AlH(CH3)2 adsorbate on the Al-terminated θ-CuAl2(001) surface carrying 2.2 dmap nm⁻² (1.83 nm² cell, dmap: 1-dimethylamino-2-propoxide) was studied in r²SCAN+rVV10//rev-vdW-DF2 (remark: the same calculation in rev-vdW-DF2 missed its lab check on clean surfaces; the layer rearranges into a higher form than its reference, and a lower one may exist; the clean surface's cell may differ in width; it binds differently on the clean surface), where its change in adsorption energy from the clean surface (positive if weaker) equals 0.23 eV.
Within r²SCAN molecular dynamics, the recoil ejection of Al(OH) from the surface of OH,H-passivated AlN(10-10) (1 OH per outermost Al, 1 H per outermost N) (center-of-mass impulse on Al(OH) along the outward normal, with its Al atom 2.16 Å below the highest atom and 3 Al-N bonds to the substrate, cell area 0.93 nm², T = 0 K) (remark: not checked against measurements) is found to have an outward kinetic energy left to the Al(OH) once it has escaped (estimated after a recoil of 15.55 eV) of 0.74 eV and an outward kinetic energy left to the Al(OH) once it has escaped (estimated after a recoil of 17.49 eV) of 3.43 eV.